First-principles data

| Formula | System | Functional | Remark | Result |
|---|---|---|---|---|
| Ge vacancy near the interface of HfO₂/SiO₂ on Si₀.₅Ge₀.₅(001) strained in-plane to Si | interface 1, upper (001) surface of Si₀.₅Ge₀.₅ adjoining SiO₂: site 1.7 Å within Si₀.₅Ge₀.₅, bonded to 4 Si | DFT-HSE06 | one site in one model; a nearby site is lower; a lower state of another sort isn't counted; includes a wider rearrangement of the stack; not converged with the cell's size; this method missed its lab check | defect transition level (-1/-2) above E_V of Si₀.₅Ge₀.₅ 0.68 eV; energy from the -1/-2 defect transition level up to the Si₀.₅Ge₀.₅ CBM 0.06 eV; (-1/-2) charge transition level above the VBM of amorphous SiO₂ 5.17 eV; depth of the (-1/-2) defect level below the conduction band edge of amorphous SiO₂ 2.30 eV; (-1/-2) charge transition level above the VBM of amorphous HfO₂ 4.39 eV; depth of the (-1/-2) defect level below the conduction band edge of amorphous HfO₂ 1.17 eV |
| O vacancy with added 2 F near the interface of SiO2 on Si0.5Ge0.5(001) strained to Si | distance from interface 1 into the Si₀.₅Ge₀.₅: 0.3 Å | DFT-r2SCAN | one site in one model; one charge is only metastable; the same calculation in HSE06 missed its lab check | defect transition level (+2/+1) above E_V of Si₀.₅Ge₀.₅ -0.30 eV; defect transition level (+2/0) above E_V of Si₀.₅Ge₀.₅ -0.96 eV; defect transition level (+1/0) above E_V of Si₀.₅Ge₀.₅ -1.62 eV |